Calculated properties

At the r2SCAN, from the optical spectrum level, Co6FeMn (Amm2, #38) (wavelength: 633, thickness: 10) shows a free-carrier plasma frequency ωp of 6.66 eV.